formula  system  method  remark  net Rh atom uptake per ALD cycle at 400 °C [atoms/nm²]
thermal Rh ALD on a Rh(111) substrate (precursor: Rh(EtCp)(1,3-CHD), first co-reactant: O2, second co-reactant: H2)  doses: 10 Pa for 2 s then 100 Pa for 10 s then 100 Pa for 10 s, with 5 s purges, chd: 1,3-cyclohexadiene  a mean-field microkinetic model on RPBE//rev-vdW-DF2 (worse than guessing on published processes)  this model missed its lab check; the model has no sink for the precursor's carbon, so any that stays limits growth; etching; that may be false, as this functional puts deposition too far uphill; the outcome rests on a by-product's vapour pressure, which is very unsure; etching may be this functional's error  -1.5